With r²SCAN, we obtain for Pb3Sb2S4Te2 (R-3m) (remark: doubtful: it includes the strain energy of another functional's geometry) an E_f of -0.46 eV atom⁻¹.
With PET-OMat-S (machine-learned potential), we obtain for HfMoTi2Si4 (Pm) (remark: without LO-TO splitting) a top zone-centre optical mode of 442 cm⁻¹.
With LDA, we obtain for NaRhS2 (R-3m) a conduction-band effective mass of 0.26 m₀.
Calculations on Ge5Si3 (Cm) (-1% biaxial strain in the (010) plane) with LDA yield a mean atomic volume of 21.1 Å^3/atom.